reaction Ru(MeCp)2* → Ru(cyclo[C(CH2)CHCHCHCH])(MeCp)* + H* on Ru(0001) precovered with 1.3 (MeCp) per nm², slab cell with a surface area of 1.59 nm² / r²SCAN+rVV10//rev-vdW-DF2 (remark: the same calculation in rev-vdW-DF2 missed its lab check on clean surfaces' barriers) / activation barrier from the adsorbed reactant: 0.62 eV / energy of the transition state less that on the clean surface, both relative to the gas: 0.55 eV
reaction Hf(cyclo[CCHCHCHCH])(CH3)2(Cp)* → Hf(CH3)2(Cp)* + cyclo[CCHCHCHCH]* on Hf/N-terminated HfN(100) / r²SCAN+rVV10//rev-vdW-DF2 (remark: the same calculation in rev-vdW-DF2 missed its lab check; a much lower path may exist) / activation barrier from the adsorbed reactant: 2.56 eV
loss of one H atom from adsorbed CH₃OH to the Mo(110) surface, leaving CH₃O* and H*, at an iodine precoverage of 6.2 atoms per nm², slab cell with a surface area of 1.12 nm² / rev-vdW-DF2 (remark: this method missed its lab check on clean surfaces' barriers) / activation barrier from the adsorbed reactant: 0.37 eV / reverse activation barrier from the separately adsorbed products: 1.75 eV / energy of the transition state less that on the clean surface, both relative to the gas: 0.45 eV
reaction Rh(C2H4)2(acac)* → Rh(C2H4)2* + acac* on Rh(211) precovered with 11.2 B per nm², 1.78 nm² cell, acac: acetylacetonate / RPBE//rev-vdW-DF2 / activation barrier from the adsorbed reactant: 0.28 eV / energy of the transition state relative to the gas-phase reactant: 0.38 eV
loss of one F atom from adsorbed IrF₆ to the Ir(111) surface, leaving IrF₅* and F*, at an oxygen precoverage of 7.8 atoms per nm², slab cell with a surface area of 1.03 nm² / rev-vdW-DF2 (remark: this method missed its lab check on clean surfaces' barriers) / activation barrier from the adsorbed reactant: 1.06 eV / energy of the transition state relative to the gas-phase reactant: -0.48 eV / energy of the transition state less that on the clean surface, both relative to the gas: 1.69 eV
WCl₆* → WCl₅* + Cl* on the Si-terminated tetragonal WSi₂(112) surface with 4.8 CH₃/nm² preadsorbed, slab cell with a surface area of 1.24 nm² / optB88-vdW//rev-vdW-DF2 (remark: the same calculation in rev-vdW-DF2 missed its lab check on clean surfaces' barriers; includes a transfer of charge that depends on the cell, and is probably overstated; the barrier may be too high, as the path starts above the reactants' lowest state; the layer rearranges into a higher form than its reference, and a lower one may exist) / activation barrier from the adsorbed reactant: 0.64 eV
loss of one H atom from adsorbed CH₃CCHC(CH₂)O to the surface, forming CH₂CCHC(CH₂)O* and H*, on Al-terminated NiAl(100) / r²SCAN+rVV10//rev-vdW-DF2 (remark: the same calculation in rev-vdW-DF2 missed its lab check) / activation barrier from the adsorbed reactant: 0.65 eV
Al(CH₃CH(CH₂)CH₃)(Me-amd) dissociation to Al(CH₃CH(CH₂)CH₃) + Me-amd on RuAl(110) (Al/Ru-terminated, all species adsorbed), Me-amd: N,N'-dimethylacetamidinate / rev-vdW-DF2 (remark: this method missed its lab check) / activation barrier from the adsorbed reactant: 0.26 eV
dissociation step *CH₂CH → *CH₂ + *CH on the (110) facet of CoSi₂ terminated by both Co and Si / rev-vdW-DF2 (remark: this method missed its lab check) / activation barrier from the adsorbed reactant: 1.16 eV
the reaction Al(CH3)Cl2* → Al(CH3)Cl* + Cl* on Al/Cu-terminated η2-CuAl(001) (axes b < c < a) / RPBE//rev-vdW-DF2 / activation barrier from the adsorbed reactant: 0.52 eV / energy of the transition state relative to the gas-phase reactant: -0.73 eV
F transfer from adsorbed SiF₃I to the Mo/Si-terminated tetragonal MoSi₂(110) surface to give SiF₂I* and F* / r²SCAN+rVV10//rev-vdW-DF2 (remark: the same calculation in rev-vdW-DF2 missed its lab check; only an estimate, as no saddle converged) / activation barrier from the adsorbed reactant: 0.65 eV / energy of the transition state relative to the gas-phase reactant: -0.18 eV